First-principles data

According to rev-vdW-DF2//r2SCAN+rVV10, the etch step (*Ge)GeCl3 + Cl(g) → *Ge• + GeCl4(g) (Cl• breaking the last Ge-Ge back bond; once the site has reacted with 2 HCl) on Ge(111) with a full layer of H, one on each top Ge atom (1.25 nm^2 surface supercell) (remark: r2SCAN+rVV10 missed its lab check on barriers; a barrierless path may exist; semilocal DFT tends to lower or remove radicals' barriers; without the halogen atom's spin-orbit coupling) has a saddle-point energy relative to the separated reactants of -0.31 eV.

According to r2SCAN on r2SCAN+rVV10 geometries, the reaction Al-O + HBr → Al-Br + H-O of one molecule with one Al-O bond in amorphous Al3O3N (mean over 2 typical bonds) (remark: barely checked against measurements; a learned potential made the glass; probably about 0.2 eV too low, to judge by coupled cluster on molecules; the search is unsure in glasses with a metal; many such bonds gave no path; the molecule may have easier ways to react; at some sites the attacked bond doesn't fully break) has a transition state energy ETS (referenced to the free gas and pristine glass) of 4.93 eV.

According to r2SCAN+rVV10, the reaction Si-O + HCl → Si-Cl + H-O of one molecule with one Si-O bond in densified amorphous SiO2 (at one 1.65 Å bond picked for a low transition state, with the attacked Si bonded to 4 O, and the leaving O to 2 Si at an angle of 116° to the bond) (remark: barely checked against measurements; the glass is a bond-switching model; probably about 0.2 eV too low, to judge by coupled cluster on molecules) has a transition state energy ETS (referenced to the free gas and pristine glass) of 0.74 eV and an activation energy relative to the molecule's lowest-energy state next to the bond of 1.18 eV.

According to rev-vdW-DF2 on r2SCAN+rVV10 geometries, the reaction Y-O + NH3 → Y-NH2 + H-O of one molecule with one Y-O bond in a-Y2O3 (bond length 2.33 Å, site chosen for a low product, attacked atom Y (7 O), leaving atom O (4 Y, at 103°, 132° and 139° to the bond)) (remark: barely checked against measurements; a learned potential made the glass; other bonds change too; probably about 0.2 eV too low, to judge by coupled cluster on molecules; the search is unsure in glasses with a metal; includes a lasting rearrangement of the glass) has a transition state energy ETS (referenced to the free gas and pristine glass) of 0.63 eV.

At the PBE0-D3(BJ) on r2SCAN+rVV10 geometries level, the reaction As-As + H2 → As-H + H-As of one molecule with one As-As bond in a-As2Se3 (lowest of all such bonds tested) (remark: barely checked against measurements; a learned potential made the glass; probably about 0.2 eV too low, to judge by coupled cluster on molecules) shows a transition state energy ETS (referenced to the free gas and pristine glass) of 1.81 eV.

According to r2SCAN on r2SCAN+rVV10 geometries, the reaction Si-N + HCl → Si-Cl + H-N of one molecule with one Si-N bond in amorphous Si2N2O (at one 1.87 Å bond picked for a low product, with the attacked Si bonded to 1 O and 3 N, and the leaving N to 3 Si at angles of 89° and 153° to the bond) (remark: barely checked against measurements; a learned potential made the glass; probably about 0.2 eV too low, to judge by coupled cluster on molecules) has a transition state energy ETS (referenced to the free gas and pristine glass) of 1.91 eV and an activation energy relative to the molecule's lowest-energy state next to the bond of 1.41 eV.

According to r2SCAN+rVV10, the reaction Zr-O + NH3 → Zr-NH2 + H-O of one molecule with one Zr-O bond in a-ZrSiO4 (at one representative 2.24 Å Zr–O bond, attacked Zr coordinated by 6 O, leaving O by 1 Si and 2 Zr at 106° and 129° to that bond) (remark: barely checked against measurements; a learned potential made the glass; other bonds change too; probably about 0.2 eV too low, to judge by coupled cluster on molecules; the search is unsure in glasses with a metal; the attacked bond doesn't fully break) has a transition state energy ETS (referenced to the free gas and pristine glass) of 2.37 eV.

According to rev-vdW-DF2 on r2SCAN+rVV10 geometries, the reaction Al-O + H2O → Al-OH + H-O of one molecule with one Al-O bond in amorphous LaAlO3 (at one 1.76 Å bond picked for a low transition state and for a low product, with the attacked Al bonded to 4 O, and the leaving O to 2 Al and 1 La at angles of 95° and 121° to the bond) (remark: barely checked against measurements; a learned potential made the glass; other bonds change too; probably about 0.2 eV too low, to judge by coupled cluster on molecules; the search is unsure in glasses with a metal; the attacked bond doesn't fully break; the energy may include a settling of the glass) has a transition state energy ETS (referenced to the free gas and pristine glass) of -0.08 eV.

At the HSE06-D3(BJ)//r2SCAN+rVV10 with a ωB97M-V cluster correction level, the etch step I(g) → I (on its neighbour Si), with the surface's Si-Si (the named bond) parted, and Si-H formed (the first reaction of I• near the Si-Si dimer bond of (*Si)2(*SiH)SiI) on Si(100)-(2×1), with one H on each dimer atom (1.18 nm² cell) (remark: r2SCAN+rVV10 missed its lab check on barriers; a barrierless path may exist; another bond may react more easily; semilocal DFT tends to lower or remove radicals' barriers; the etchant has already bound at the start; the saddle may be that of another motion; without the halogen atom's spin-orbit coupling) shows a saddle-point energy relative to the separated reactants of -0.31 eV.

At the RPBE//r2SCAN+rVV10 level, the reaction GaCH3(g) + NH2* → NH(GaH(CH3))* (insertion in a surface bond) at a surface In atom on otherwise H-terminated InN(0001) (fractional H surface coverage 0.75, In-H at a neighbouring site, slab supercell with 1.30 nm² surface area per side) (remark: not checked against measurements; the path was followed in a higher electronic state; the surface rearranged as it relaxed) shows a ΔETS with reactants at infinite separation as reference of -0.19 eV and a reverse barrier of 0.68 eV.

According to PBE0-D3(BJ) on r2SCAN+rVV10 geometries, the reaction Al-O + H2 → Al-H + H-O of one molecule with one Al-O bond in amorphous HfAl2O5 (at one 1.8 Å bond picked for a low transition state, with the attacked Al bonded to 4 O, and the leaving O to 3 Al at angles of 120° and 131° to the bond) (remark: barely checked against measurements; a learned potential made the glass; other bonds change too; probably about 0.2 eV too low, to judge by coupled cluster on molecules; the search is unsure in glasses with a metal; includes a lasting rearrangement of the glass) has a transition state energy ETS (referenced to the free gas and pristine glass) of 0.63 eV.

According to PBE0-D3(BJ) on r2SCAN+rVV10 geometries, the reaction Si-O + HCl → Si-Cl + H-O of one molecule with one Si-O bond in SiOₓ glass (x = 1.75, simulated as Si40O70) (for a single 1.65 Å bond selected for its low transition-state energy, attacked Si coordinated by 3 O and 1 Si, leaving O by 2 Si, Si–O–Si angle 146°) (remark: barely checked against measurements; the glass is a bond-switching model; probably about 0.2 eV too low, to judge by coupled cluster on molecules) has a transition state energy ETS (referenced to the free gas and pristine glass) of 0.88 eV and an activation energy relative to the molecule's lowest-energy state next to the bond of 1.34 eV.